Calculated properties

Al₂PbO₄ (Ama2) by DFT (PBE) -> reciprocal of the direction-averaged inverse hole effective mass 1.616 mₑ
double perovskite LiSr2ReO6 (Fm-3m), +3% uniaxial strain along [111] by DFT (PBEsol) (remark: doubtful) -> reciprocal of the direction-averaged inverse hole effective mass 1.528 mₑ